[GGA-PBEsol] cubic USi3 [Pm-3m], under biaxial strain of +1.5% in the (001) plane, other dimensions fixed: lowest optical phonon at the zone centre (negative if imaginary) = 175.6 cm⁻¹